formula  symmetry  theory  remark  density of states within about 0.4 eV of the Fermi level [states/eV per atom]
ordered IrRh2Al1.5Ga1.5  Pmmm  r2SCAN+SOC  doubtful: the average over energy may be far from the value at the Fermi level itself, and can even change the other way  0.344
Al1 Ru6 Ti5  Immm  vdW-DF3-opt2  -  0.340